Calculated properties

* Mo1 S4 W1 (Pmmn), isolated sheet, 1-layer slab: r2SCAN+rVV10 electron affinity 4.10 eV
* zinc metastannate (ZnSnO3) (C2/m), (001) slab, film thickness 12.0 Å: DFT (PBE) electron affinity 6.11 eV
* Br6 Mg2 Sn1 (C2/m), isolated sheet, 1-layer slab: PBE+D3 electron affinity 3.42 eV
* Janus SnSSe, isolated sheet, number of layers: 3: HSE06@PBE (remark: doubtful) electron affinity 4.85 eV
* Cd1 Se2 Zn1 (11-20) surface (R3m), film thickness 16.8 Å: r2SCAN meta-GGA electron affinity 4.34 eV
* InAs, (110) film, about 11 Å thick, with Sb for the outermost As: DFT-LDA electron affinity 4.28 eV
* HfZr2Se6 (R-3), sheet, 2 layers: PBE+D3(BJ) electron affinity 5.17 eV
* wurtzite mercuric selenide (11-20) surface, film thickness 8.9 Å: r2SCAN meta-GGA electron affinity 4.58 eV